{"compound": "AlPO4", "space_group": "I-4", "method": "DFT (PBEsol)", "calculated electronic band gap [eV]": 5.74, "measured": "AlPO4 (phase not stated): optical gap 8.1 eV"}
{"compound": "CuAu-ordered GaAlAs₂", "system": "-2.4% [001] uniaxial strain", "method": "DFT (PBEsol)", "calculated electronic band gap [eV]": 0.96}